Simulation summary

HSE06 predicts that trigonal rubidium hexafluorostannate [P-3m1, trigonal] has a calculated smallest direct gap of 7.521 eV.
PBE0 predicts that tetragonal La3Ti2N3O4 [I-4m2, tetragonal] ((001) biaxial strain, ε = -3%) has a calculated smallest direct gap of 3.213 eV.
LDA gives Al3B5N8 [Imm2] a calculated smallest direct gap of 2.267 eV.
PBE+D3 gives orthorhombic SnSiO4 [Cmmm, orthorhombic] ((100) biaxial strain, ε = -3%) a calculated smallest direct gap of 2.631 eV.
HSE06@PBE predicts that orthorhombic GeSi3O8 [Cmmm, orthorhombic] has a calculated smallest direct gap of 5.551 eV.
r2SCAN gives monoclinic KLaSiS4 [P21/m, monoclinic] (uniaxially strained by -1% along [100]) a calculated smallest direct gap of 3.176 eV.
GW (G0W0 from PBE) gives TaNbO5 [Pm] a calculated smallest direct gap of 3.649 eV.
TASK predicts that trigonal SrMg2CaH8 [P-3m1, trigonal] (at the lattice parameters of SrMg2FeH8) has a calculated smallest direct gap of 2.152 eV.